Computed values

compound	symmetry	case	functional	remark	result
BaCaTi₂O₆	P4/mmm, No. 123	strained +2.25% in shear between [110] and [001]	DFT-PBEsol	doubtful	harmonic mean of the directional hole effective masses 1.162 mₑ
GaAlN2	Cm	-0.5% uniaxial strain along [010]	DFT-PBEsol	-	harmonic mean of the directional hole effective masses 0.632 mₑ; total energy per atom referenced to zero strain 0.280 meV per atom; uniaxial stress σ (positive in tension) -1.534 GPa
Al₃As₂P	P3m1, No. 156	-	PBE+D3	-	harmonic mean of the directional hole effective masses 0.271 mₑ; isotropic shear modulus μ (Hill approximation) 43.28 GPa; VRH Young's modulus 108.7 GPa; C11 140.2 GPa; C12 45.69 GPa
Cu2InAlO4	P2/m	-2.4% biaxial strain in the (001) plane	r2SCAN+rVV10	-	harmonic mean of the directional hole effective masses 1.125 mₑ
BaSrTi₂O₆	Fm-3m, No. 225	-	DFT-PBE	-	harmonic mean of the directional hole effective masses 1.159 mₑ
Cs₂Pb₂Cl₃Br₃	Cm, No. 8	+0.8% equibiaxial strain in (100)	DFT-PBEsol	-	harmonic mean of the directional hole effective masses 0.210 mₑ
In₂AlN₃	Imm2, No. 44	-	PW91	-	harmonic mean of the directional hole effective masses 0.230 mₑ
Zn2SnSiO6	R3	+2.4% biaxial strain in the (0001) plane	PW91	-	harmonic mean of the directional hole effective masses 2.891 mₑ
ordered Sn₀.₂₅Si₀.₇₅O₂	P2/m, No. 10	uniaxial strain ε = -1.5% along [001]	vdW-DF	-	harmonic mean of the directional hole effective masses 1.380 mₑ
ordered Hg₀.₅Zn₀.₅S	P3m1, No. 156	-	GLLB-SC	-	harmonic mean of the directional hole effective masses 0.340 mₑ
GaAl2BN4	P3m1	-	DFT (LDA)	doubtful	harmonic mean of the directional hole effective masses 0.513 mₑ
MgZnSe2	P3m1	-	DFT-r2SCAN	-	harmonic mean of the directional hole effective masses 0.410 mₑ